DFT results

Crystal	Symmetry	Case	observed	Functional	Remark	Result
lanthanum(III) oxide	R32, rhombohedral	-	La2O3 (P-3m1): cohesive energy 7.052 eV per atom (heats of formation); La2O3 (hexagonal, P-3m1): density 6.51 g/cm³ (X-ray)	r2SCAN	-	density 6.04 g/cm³; cohesive energy 6.80 eV/atom
Co1 N4 V1 Y2	P-1, triclinic	-	-	r2SCAN	-	energy of formation -1.3 eV/atom
Ge1 Os1 Ta1 Tc1	F-43m, cubic	-	-	r2SCAN+rVV10	-	density 15.24 g/cm³; energy above competing phases 6 meV/atom; cohesive energy 7.24 eV/atom; states at Fermi level 0.06 per eV per atom
SrSnTa2O8	C2/c	no spin	-	r2SCAN+rVV10	-	volume 13 Å³/atom
Ta4Ni7Ir7Se2	Immm	-	-	r2SCAN+rVV10	-	energy of formation -0.5 eV/atom
LiY2TaS6	Pnma	no spin	-	r2SCAN+rVV10	-	energy of formation -1.8 eV/atom
TaV2O6	Pc	-	-	r2SCAN+U	not an altermagnet	spin polarisation of a current along its best direction 0.00 %; largest altermagnetic splitting 0.00 eV; mean altermagnetic splitting 0.000 eV
O18 Pb5 Sn1 Ti6	Pmm2, orthorhombic	-	-	r2SCAN+rVV10	-	energy of formation -2.6 eV/atom